Computed values

unsupported (001) nanosheet comprising 6 cationic layers of t-Hf0.5Zr0.5O2 (P42/nmc), indices based on a 3.6 × 3.6 × 5.2 Å unit cell, alternating Hf/Zr layers, 2 extra O (peroxo) per 26 Å² on each side
functional: r2SCAN+rVV10
remark: not checked against measurements; the bare film is only metastable; it may have no barrier to the lower form; only metastable
adsorption energy per O atom as peroxide, relative to the bare film and O2 (negative if favorable): 0.296 eV
ionisation energy change ΔIE from the bare film (bulk band-edge reference, two-face average): 1.18 eV

isolated slab with 6 metal-atom layers built from bulk ferroelectric Pca21 ZrO2 in the (001) orientation, 1 by 2 cell, polar axis c, positive face takes up 3 OH⁻ and negative face an equal number of H⁺ per 53 Å² cell
functional: LDA on r2SCAN+rVV10 geometries
remark: not checked against measurements; includes the effect of the field from its faces' net charge; rough, as the bare film leaves this phase
ΔE_rxn per pair of charges added to the faces (clean-slab reference, H2O consumed, exothermic if negative): -2.021 eV